First-principles data

| compound | system | functional | remark | result |
|---|---|---|---|---|
| clean amorphous Al2O3 | tricarbonyl(trimethylenemethane)ruthenium adsorbed on a full inhibitor layer of aniline (bound by aniline → C6H6N* + H*; 2.7 per nm²), 1.11 nm² cell | transition-state theory on r²SCAN+rVV10 | not checked against measurements; one patch of a glass that a learned potential made; with estimated vibrations | Arrhenius parameter E_a of molecular desorption at 250 °C 0.87 eV; log10 of the desorption prefactor of the molecularly adsorbed species in s⁻¹ at 250 °C 17.6; log10 of the molecular desorption rate constant in s⁻¹ at 150 °C 7.2; log10 of the molecular desorption rate constant in s⁻¹ at 250 °C 9.2; log10 of the molecular desorption rate constant in s⁻¹ at 350 °C 10.5 |
| bare Cu(110) slab | bis(ethylcyclopentadienyl)ruthenium adsorbed, 1.08 nm² cell | optB88-vdW//r²SCAN+rVV10 | not checked against measurements; crowded by its periodic images | molecular ΔE_ads (negative for binding) -1.08 eV |
| tungsten (110) surface with an ordered (2×1) oxygen adlayer in three-fold hollows at half-monolayer coverage | MoO2Cl2 adsorbed on a full inhibitor layer of (dimethylamino)trimethylsilane (bound by SiMe3(NMe2) → SiC3H9* + C2H6N*; 1.2 per nm²), less one molecule per cell,, 1.70 nm² cell | transition-state theory on r²SCAN+rVV10 | not checked against measurements; with estimated vibrations | Arrhenius parameter E_a of molecular desorption at 400 °C 2.31 eV; log10 of the desorption prefactor of the molecularly adsorbed species in s⁻¹ at 400 °C 18.3; log10 of the molecular desorption rate constant in s⁻¹ at 250 °C -4.0; log10 of the molecular desorption rate constant in s⁻¹ at 400 °C 1.0; log10 of the molecular desorption rate constant in s⁻¹ at 550 °C 4.1 |
| bare Mo(110) slab | MoO2Cl2 adsorbed on a full inhibitor layer of benzoic acid (bound by PhCOOH → C7H5O2* + ½ H2; 2.0 per nm²), 1.54 nm² cell | transition-state theory on optB88-vdW//r²SCAN+rVV10 | not checked against measurements; with estimated vibrations | Arrhenius parameter E_a of molecular desorption at 400 °C 1.79 eV; log10 of the molecular desorption rate constant in s⁻¹ at 250 °C 0.9; log10 of the molecular desorption rate constant in s⁻¹ at 400 °C 4.8; log10 of the molecular desorption rate constant in s⁻¹ at 550 °C 7.2 |